First-principles data

Formula	Symmetry	Case	Method	Calculated widest gap near the Fermi level [eV]	Calculated gap between filled and empty levels [eV]
ordered In0.8Al0.2As	I-4	-	HISS	1.351	1.351
GeFCl	P1	V_Cl (q = 0) (2-fold site), 36-atom cell	LDA	1.901	0.477